Calculated properties

## Pd (111)/β-YF3-type YF3 (001)
r2SCAN+rVV10 results
interfacial separation: 2.26 Å

## Co (0001)/rhombohedral MoB2-type MoB2 (01−12)
r2SCAN+rVV10 results
interfacial separation: 1.65 Å

## Ni (001)/rock salt-type ScN (001)
r2SCAN+rVV10 results
interfacial separation: 2.10 Å

## Ga (010)/ZrO2 (−111) (baddeleyite type)
r2SCAN+rVV10 results
interfacial separation: 1.79 Å

## CuPd (110)/fluorite-type CaF2 (110)
r2SCAN+rVV10 results
interfacial separation: 2.40 Å

## RuAl (110)/delafossite-type PtCoO2 (01−12)
r2SCAN+rVV10 results
interfacial separation: 1.72 Å

## Au (111)/B-type pentoxide-type Ta2O5 (100)
r2SCAN+rVV10 results
interfacial separation: 2.52 Å

## Mo (110)/rutile-type MgF2 (101)
r2SCAN+rVV10 results
interfacial separation: 2.07 Å

## Ir(111) on GeO2(101) (rutile structure)
r2SCAN+rVV10 results
interfacial separation: 1.82 Å

## Au (111)/In2O3 (110) (bixbyite type)
r2SCAN+rVV10 results
interfacial separation: 2.31 Å

## Rh (111)/thortveitite-type Sc2Si2O7 (110)
r2SCAN+rVV10 results
interfacial separation: 2.05 Å

## Cu (111)/C (111) (diamond type)
r2SCAN+rVV10 results
interfacial separation: 2.01 Å

## Cr(110) on Nb2O5(100) (B-type pentoxide structure)
r2SCAN+rVV10 results
interfacial separation: 1.31 Å

## Pd(111) on Ga2O3(11−20) (corundum structure)
r2SCAN+rVV10 results
interfacial separation: 2.01 Å

## Rh(001) on HfSi2(101) (C49 structure)
r2SCAN+rVV10 results
interfacial separation: 1.37 Å

## NiAl (110)/delafossite-type PdCoO2 (01−12)
r2SCAN+rVV10 results
interfacial separation: 1.56 Å